First-principles data

r2SCAN+rVV10 run on UNBr in P6_3/mmc, #194 finished: formation energy = -1.50 eV/atom
r2SCAN+D4 run on C2N2S2 in C2, #5 finished: formation energy = 0.55 eV/atom
r2SCAN run on lithium zinc aluminum sulfide LiZn2AlS4 in Pc, #7 finished: formation energy = -1.22 eV/atom
r2SCAN run on SrSbF5 in Pbcm, #57 finished: formation energy = -3.27 eV/atom
r2SCAN run on RbBaFe4P4 in Cmmm finished: formation energy = -0.64 eV/atom
r2SCAN run on intermetallic Zr3Pt2Ga in Fd-3m, #227 finished: formation energy = -0.88 eV/atom
LAK run on ordered Cs0.5Na2.5P in Immm, #71 finished: formation energy = -0.42 eV/atom
PBE run on KVF6 in R-3m finished: formation energy = -2.87 eV/atom
r2SCAN run on ordered YMg1.5Zn1.5 in R3m, #160 finished: formation energy = -0.29 eV/atom
r2SCAN+U run on nickel vanadium oxide Ni2V2O7 in C2/m, #12 finished: formation energy = -1.94 eV/atom
r2SCAN run on intermetallic TbAuIn in P-62m, #189 finished: formation energy = -0.88 eV/atom
r2SCAN run on lithium iron oxide Li2FeO3 in C2/m, #12 finished: formation energy = -1.89 eV/atom
r2SCAN run on thallium indium oxide TlInO2 in P6_3/mmc, #194 finished: formation energy = -1.34 eV/atom
r2SCAN run on CsY3As2S2 in R-3m finished: formation energy = -1.98 eV/atom
r2SCAN+rVV10 run on AlHSe in P-1, #2 finished: formation energy = -0.58 eV/atom
r2SCAN run on rubidium barium bismuth oxide RbBaBi2O6 in Fm-3m, #225 finished: formation energy = -1.64 eV/atom
r2SCAN run on MgVN2 in P63/mmc finished: formation energy = -1.15 eV/atom
r2SCAN+rVV10 run on HgIBr in Pmc21 finished: formation energy = -0.43 eV/atom
r2SCAN run on intermetallic Co4Rh in I4/m, #87 finished: formation energy = 0.01 eV/atom
r2SCAN+rVV10 run on potassium magnesium iodide K2MgI4 in Cmmm, #65 finished: formation energy = -1.44 eV/atom
HSE06 run on ordered Na0.8Li2.2NbO4 in I-4, #82 finished: formation energy = -2.41 eV/atom
r2SCAN run on AcSCl in Pca2_1, #29 finished: formation energy = -2.69 eV/atom
r2SCAN+rVV10 run on PbU2O4Cl4 in C2/m, #12 finished: formation energy = -2.62 eV/atom
PBE run on calcium neodymium iridium oxide Ca3Nd2Ir3O12 in P-62m, #189 finished: formation energy = -2.10 eV/atom
r2SCANh run on strontium titanium tin oxide Sr2TiSnO6 in Fm-3m, #225 finished: formation energy = -2.96 eV/atom
PBE run on cesium mercury arsenide CsHgAs in Cmcm, #63 finished: formation energy = -0.35 eV/atom
r2SCAN run on rubidium potassium chromium oxide RbKCrO4 in P3m1, #156 finished: formation energy = -2.13 eV/atom
r2SCAN run on Li3B2O4F in Ibam, #72 finished: formation energy = -2.63 eV/atom
r2SCAN run on ruthenium vanadium oxide RuVO4 in I4_1md, #109 finished: formation energy = -1.90 eV/atom
r2SCAN run on cesium lithium indium fluoride Cs2LiInF6 in Fm-3m, #225 finished: formation energy = -3.00 eV/atom
PBEsol run on MnFeRu6 in Cmcm finished: formation energy = 0.07 eV/atom
PBE run on intermetallic ScNiBe2 in R-3m, #166 finished: formation energy = -0.32 eV/atom